clean Ru(0001), Cl atom (in Cl4W; bonded to W, and to Ru of the surface; one of 3 alike) of the adsorbed product of the step WCl5 → WCl4* + Cl*, θ = 0.99 nm⁻² / RPBE ΔSCF on r2SCAN+rVV10 geometries (remark: its lab check passed, but had no case like this; the product may have lower forms) / Fermi-referenced Cl 2p3/2 XPS binding energy calibrated to a single measured peak 198.91 eV
clean (100) surface of silicon with p(2×2) ordering of buckled dimers, Cl atom (bonded to Si of the surface) of the adsorbed product of the step SiMe3Cl → SiMe3* + Cl*, θ = 0.85 nm⁻² / r2SCAN ΔSCF on r2SCAN+rVV10 geometries (remark: its lab check passed, but had no case like this; the product may have lower forms) / Cl 2p3/2 core ionization energy (relative to the vacuum level of the surface with no adsorbate, calibrated using one experimental peak) 204.06 eV
clean Al(111), Cl atom (bonded to Al of the surface) of reacted SiCl4 (split into Cl3Si (on Al) and Cl (on Al)), θ = 0.91 nm⁻² / RPBE ΔSCF on r2SCAN+rVV10 geometries (remark: its lab check passed, but had no case like this; other products may be lower) / Fermi-referenced Cl 2p3/2 XPS binding energy calibrated to a single measured peak 198.08 eV
β-Si3N4(0001) (6.0 NH2/nm², 6.0 NH/nm²), Cl atom (in ClHSi; bonded to Si; accepting 2 H bonds from N) of the adsorbed product of the step N-H* + N-SiHCl2* → (N)2SiHCl* + HCl (earlier: SiHCl3 binds at N-H and loses Cl as HCl), θ = 0.67 nm⁻² / HSE06 ΔSCF on r2SCAN+rVV10 geometries (remark: its lab check passed, but had no case like this; the product may have lower forms) / Cl 2p3/2 core ionization energy (relative to the vacuum level of the surface with no adsorbate, calibrated using one experimental peak) 203.44 eV
clean Cu(111), Cl atom (bonded to Si) of intact adsorbed SiH3Cl, θ = 1.14 nm⁻² / r2SCAN ΔSCF on r2SCAN+rVV10 geometries (remark: its lab check passed, but had no case like this; at best metastable, as a reacted form is lower) / Fermi-referenced Cl 2p3/2 XPS binding energy calibrated to a single measured peak 199.14 eV
bare NiSi(010), in the setting Pnma, whose b is the shortest axis, Cl atom (bonded to Si of the surface) of reacted MoCl5 (split into Cl4Mo (on Ni and Si) and Cl (on Si)), coverage 0.89 per nm² / RPBE ΔSCF on r2SCAN+rVV10 geometries (remark: its lab check passed, but had no case like this; the thin slab distorts; the surface is metastable, as it has a lower form; other products may be lower) / Fermi-referenced Cl 2p3/2 XPS binding energy calibrated to a single measured peak 198.46 eV
clean Ir(111), Cl atom (bonded to 3 Ir of the surface) of reacted WOCl4 (split into Cl3OW (on Ir) and Cl (on Ir)), θ = 0.98 nm⁻² / PBEsol ΔSCF on r2SCAN+rVV10 geometries (remark: its lab check passed, but had no case like this; other products may be lower) / Fermi-referenced Cl 2p3/2 XPS binding energy calibrated to a single measured peak 198.85 eV
partially F-terminated AlN(0001) (three F to every four top Al atoms), Cl atom (in AlCl2; bonded to Al) of reacted AlCl3 (split into AlCl2 (on Al and F) and Cl (on Al)), θ = 1.00 nm⁻² / PBEsol ΔSCF on r2SCAN+rVV10 geometries (remark: its lab check passed, but had no case like this; the slab has an unscreened polarization field; the slab's own field lowers the top's lines by roughly 0.55 eV against the substrate's; other products may be lower) / Cl 2p3/2 core ionization energy (relative to the vacuum level of the surface with no adsorbate, calibrated using one experimental peak) 205.63 eV
bare NiAl(110), Cl atom (in Cl5Si2; bonded to Si; one of 5 alike) of reacted Si2Cl6 (split into Cl5Si2 (on Ni) and Cl (on Al and Ni)), coverage 1.08 per nm² / PBEsol ΔSCF on r2SCAN+rVV10 geometries (remark: its lab check passed, but had no case like this; other products may be lower) / Fermi-referenced Cl 2p3/2 XPS binding energy calibrated to a single measured peak 199.72 eV
adsorbate-free cubic-phase TaN(100) with structural distortion, Cl atom (bonded to Si, and to Ta of the surface) of intact adsorbed SiMe3Cl, θ = 0.65 nm⁻² / RPBE ΔSCF on r2SCAN+rVV10 geometries (remark: its lab check passed, but had no case like this; the thin slab distorts; the surface is metastable, as it has a lower form; the slab is probably too thin, so it may be 0.4 eV off; at best metastable, as a reacted form is lower; the hole is probably overscreened in this small cell) / Fermi-referenced Cl 2p3/2 XPS binding energy calibrated to a single measured peak 201.20 eV
clean W(110), Cl atom (bonded to Si, and to W of the surface) of intact adsorbed SiMe3Cl, θ = 0.88 nm⁻² / RPBE ΔSCF on r2SCAN+rVV10 geometries (remark: its lab check passed, but had no case like this; at best metastable, as a reacted form is lower) / Fermi-referenced Cl 2p3/2 XPS binding energy calibrated to a single measured peak 199.94 eV
clean Mo(110), Cl atom (in ClW; bonded to W) of reacted WCl5 (split into ClW (on Mo) and 4 × Cl (on Mo)), θ = 0.89 nm⁻² / PBEsol ΔSCF on r2SCAN+rVV10 geometries (remark: its lab check passed, but had no case like this; other products may be lower; a charge-transfer final state, so the main line may lie higher) / Fermi-referenced Cl 2p3/2 XPS binding energy calibrated to a single measured peak 198.40 eV
uncovered (111) face of CoSi2 with a terminal silicon–cobalt–silicon trilayer, Cl atom (bonded to Si; one of 2 alike) of intact adsorbed SiCl2, θ = 0.91 nm⁻² / PBEsol ΔSCF on r2SCAN+rVV10 geometries (remark: its lab check passed, but had no case like this) / Fermi-referenced Cl 2p3/2 XPS binding energy calibrated to a single measured peak 198.98 eV
low-cristobalite SiO2 (101) facet terminated by single silanols at 4.9/nm², Cl atom (in Cl4HMoO; bonded to Mo; one of 4 alike) of the adsorbed product of the step O-H* + MoOCl4 → O-MoCl4(OH)*, θ = 0.61 nm⁻² / PBEsol ΔSCF on r2SCAN+rVV10 geometries (remark: its lab check passed, but had no case like this; the product may have lower forms) / Cl 2p3/2 core ionization energy (relative to the vacuum level of the surface with no adsorbate, calibrated using one experimental peak) 204.51 eV
hydroxyl-covered monoclinic HfO2(-111) with OH densities of 2.3 nm⁻² (terminal) and 2.3 nm⁻² (bridging), Cl atom (bonded to Cl, and to Hf of the surface) of intact adsorbed Cl2, θ = 0.76 nm⁻² / PBEsol ΔSCF on r2SCAN+rVV10 geometries (remark: its lab check passed, but had no case like this; less sure, as electrons probably drifted into a level that the hole pulls down) / Cl 2p3/2 core ionization energy (relative to the vacuum level of the surface with no adsorbate, calibrated using one experimental peak) 205.44 eV
hydroxylated α-Al2O3(0001) surface with 15.3 bridging OH groups per nm², Cl atom (in Cl3Ti; bonded to Ti; accepting an H bond from O; Cl-Ti 2.27 Å; one of 2 alike) of the adsorbed product of the step O-H* + TiCl4 → O-TiCl3* + HCl, θ = 0.73 nm⁻² / HSE06 ΔSCF on r2SCAN+rVV10 geometries (remark: its lab check passed, but had no case like this; the product may have lower forms) / Cl 2p3/2 core ionization energy (relative to the vacuum level of the surface with no adsorbate, calibrated using one experimental peak) 202.64 eV
hydroxylated monoclinic ZrO2(-111), with 4.5 bridging OH per nm², Cl atom (bonded to Zr of the surface) of reacted Cl2 (split into Cl (on Zr) and ClHO (with OH from the slab, on Zr)), coverage 0.75 per nm² / HSE06 ΔSCF on r2SCAN+rVV10 geometries (remark: its lab check passed, but had no case like this; other products may be lower) / Cl 2p3/2 core ionization energy (relative to the vacuum level of the surface with no adsorbate, calibrated using one experimental peak) 202.58 eV
Si0.5Ge0.5(100)-(2×1), with one H on each dimer atom, Cl atom (in ClH2Si; bonded to Si) of the adsorbed product of the step Si-H* + SiH2Cl2 → Si-SiH2Cl* + HCl, coverage 0.82 per nm² / r2SCAN ΔSCF on r2SCAN+rVV10 geometries (remark: its lab check passed, but had no case like this; one random arrangement of the alloy; the product may have lower forms) / Cl 2p3/2 core ionization energy (relative to the vacuum level of the surface with no adsorbate, calibrated using one experimental peak) 204.26 eV
clean Pt(111), Cl atom (in ClMoO2; bonded to Mo) of the adsorbed product of the step MoO2Cl2 → MoO2Cl* + Cl*, θ = 0.94 nm⁻² / PBEsol ΔSCF on r2SCAN+rVV10 geometries (remark: its lab check passed, but had no case like this; the program warned about the relaxation's electronic state; the product may have lower forms) / Fermi-referenced Cl 2p3/2 XPS binding energy calibrated to a single measured peak 198.26 eV
sandwich of non-crystalline HfO2 between TiN(001) slabs (oxygen content raised by 5.2 atoms per nm²), added Cl atom (bonded to 1 Ti at 2.43 Å and 1 Hf at 2.64 Å with an angle of 119°; 2.3 Å into the amorphous HfO2 from the electrode's outer plane) at interstitial Cl (2.3 Å into the amorphous HfO2 from the electrode's outer plane) in a stack / PBEsol ΔSCF on r2SCAN geometries (remark: atoms' shifts narrowly missed their lab check; one small model of the interface; the stack has a lower, rebuilt form; includes a wider rearrangement of the stack; the oxide's binding energies are probably too high) / XPS binding energy of Cl 2p3/2 with respect to the Fermi level, calibrated to a single experimental line 198.22 eV
clean Rh(111), Cl atom (bonded to 3 Rh of the surface) of reacted ClF3 (split into Cl (on Rh) and 3 × F (on Rh)), θ = 1.01 nm⁻² / PBEsol ΔSCF on r2SCAN+rVV10 geometries (remark: its lab check passed, but had no case like this; other products may be lower) / Fermi-referenced Cl 2p3/2 XPS binding energy calibrated to a single measured peak 198.72 eV
hydroxylated MgO(111), with 13.1 bridging OH per nm², Cl atom (bonded to Hf; accepting an H bond from O; one of 4 alike) of intact adsorbed HfCl4, coverage 1.09 per nm² / PBEsol ΔSCF on r2SCAN+rVV10 geometries (remark: its lab check passed, but had no case like this) / Cl 2p3/2 core ionization energy (relative to the vacuum level of the surface with no adsorbate, calibrated using one experimental peak) 200.78 eV
RuAl(110) (clean surface), Cl atom (bonded to Ru of the surface) of intact adsorbed SOCl2, θ = 1.00 nm⁻² / r2SCAN ΔSCF on r2SCAN+rVV10 geometries (remark: its lab check passed, but had no case like this; partly dissociated, with a bond stretched by over 18%; at best metastable, as a reacted form is lower) / Fermi-referenced Cl 2p3/2 XPS binding energy calibrated to a single measured peak 197.77 eV
bare C54-TiSi2(001), Cl atom (in ClMoO2; bonded to Mo, and to Ti of the surface) of reacted MoO2Cl2 (split into ClMoO2 (on Si and Ti) and Cl (on Ti)), coverage 0.64 per nm² / PBEsol ΔSCF on r2SCAN+rVV10 geometries (remark: its lab check passed, but had no case like this; the thin slab distorts; the surface is metastable, as it has a lower form; other products may be lower) / Fermi-referenced Cl 2p3/2 XPS binding energy calibrated to a single measured peak 199.19 eV